Simulation summary

Crystal, System, Method, Remark, Result
dissociative ionization of gaseous YFCl₂ into YFCl + Cl⁺ + 2 e⁻ by electron impact, -, PBE0-D3(BJ)//ωB97X-D3(BJ), not checked against measurements, thermochemical threshold energy at 0 K 18.19 eV
dissociative ionization of gaseous TiClBr into TiCl + Br⁺ + 2 e⁻ by electron impact, -, r²SCAN-D4//ωB97X-D3(BJ), not checked against measurements, thermochemical threshold energy at 0 K 16.17 eV
4H-silicon carbide, "point defect Coᵢ, total spin moment of 2 μB in the +1 charge state and 1 μB in the 0 charge state, with a metastable structure in the 0 charge state", DD-r²SCAN, one charge is never the lowest (negative U); one vibration describes it poorly; from an extrapolated curve; such values missed their lab check, "Huang Rhys factor (charge 0, from the geometry of charge +1) 42"
reaction MoCp(CO)2(NO)* → Mo(CO)2(NO)* + (Cp)* on Mo(110), -, rev-vdW-DF2, this method puts whole depositions too far uphill, reaction energy (each species adsorbed separately) 0.20 eV
gaseous SiF3(OtBu)⁺, "doublet, cation of: (tert-butoxy)trifluorosilane", ωB97X-D3(BJ), -, Hirshfeld charge on the Si atom 0.72 e; least positive Hirshfeld charge on one F atom -0.15 e; most positive Hirshfeld charge on one F atom -0.14 e; Hirshfeld charge on the tert-butoxo ligand 0.72 e; Hirshfeld spin population on the Si atom 0.02; Hirshfeld spin population on each F atom 0.00
isolated neutral Ti–Pb atom pair, "lowest electronic state found, unrestricted calculation", scalar-relativistic r²SCAN, -, net number of unpaired spins (0.3 Å apart) 0.00; net number of unpaired spins (0.35 Å apart) 0.00; net number of unpaired spins (0.4 Å apart) 0.00; net number of unpaired spins (0.45 Å apart) 0.00; net number of unpaired spins (0.5 Å apart) 0.00; net number of unpaired spins (0.6 Å apart) 2
"fluorinated α-Al2O3(0001), with 15.3 F per nm²", "reaction Al(DME)* + 3 F* → Al vacancy + AlF3(DME)(g) (DME = 1,2-dimethoxyethane) at a top Al atom (originally bonded to 3 O and 3 F), 1.37 nm² cell", ωB97M-V//r²SCAN+rVV10, not checked against measurements; a state may be metastable, desorption energy of the etch product 2.95 eV
a-SiO₂ with an OH site density of 4.1 sites/nm², "reaction [C2H3O2]* + Mo(C6H6)2 → [C2H3O2]Mo(C6H6)* + C6H6 at a full inhibitor layer of acetic acid (bound by AcOH + OH* → C2H3O2* + H2O; 3.4 per nm²), in-plane cell area 1.45 nm², pressure of the gas 10 Pa", transition-state theory on r²SCAN+rVV10, "not checked against measurements; a structure isn't fully relaxed; from a constrained structure, not a true saddle; one patch of a glass that a learned potential made; the slab has a lower form; with estimated vibrations", "log10 of the net rate per site in s⁻¹, ignoring competing reactions (150 °C) -16.9; log10 of the net rate per site in s⁻¹, ignoring competing reactions (250 °C) -13.8; log10 of the net rate per site in s⁻¹, ignoring competing reactions (350 °C) -11.6"
otherwise H-passivated Si(110) surface, "reaction GeH4(g) → GeH3* + H* (dissociative adsorption; GeH3 goes to the Si atom and H to the Ge atom) at two bonded surface atoms (bare Si and bare Ge), 1.25 nm² surface cell", HSE06-D3(BJ)//r²SCAN+rVV10, r2SCAN+rVV10 missed its lab check on barriers; a lower path may exist; one fragment hasn't reached its own site; other bonds change too, reverse barrier 0.98 eV
"amorphous-phase HfO₂, θ(F) = 6.7 nm⁻²", "ligand transfer F* + Zn(CH3)2 → CH3* + ZnF(CH3), which hands CH3 to a top Hf atom (originally bonded to 5 F and 1 O), 1.19 nm² surface cell", HSE06-D3(BJ)//r²SCAN+rVV10, "r2SCAN+rVV10 missed its lab check on barriers; a higher saddle may lie on the way; a lower path may exist; one patch of a glass that a learned potential made; the barrier may be largely the molecule's release from another site; the surface is metastable, as it has a lower form", "activation barrier (from the adsorbed state) 1.40 eV; transition-state energy (relative to the separated reactants) 0.36 eV; reverse barrier (from the adsorbed products) 0.33 eV; overall barrier (largest rise from any state to a later one, desorption included) 2.17 eV"
the reaction 2 Ni(tmeda)Cl2(g) + 4 Si2Cl6(g) → Ni2Si(s) + 2 tmeda(g) + 7 SiCl4(g), tmeda: tetramethylethylenediamine, rev-vdW-DF2, "this method missed its lab check, putting depositions too far uphill", electronic reaction energy -3.64 eV; reaction free energy with each gas at 1 bar (200 °C) -5.92 eV; reaction free energy with each gas at 1 bar (300 °C) -6.32 eV; reaction free energy with each gas at 1 bar (400 °C) -6.71 eV
isolated neutral S–Hf atom pair, "lowest electronic state obtained, classical binary collision, repulsive part of the potential only, energy in the centre-of-mass frame", scalar-relativistic ωB97M-V, not checked against measurements, momentum-transfer cross section (at 100 eV) 4.05 Å²; momentum-transfer cross section (at 300 eV) 2.49 Å²; momentum-transfer cross section (at 1000 eV) 1.30 Å²; momentum-transfer cross section (at 3000 eV) 0.673 Å²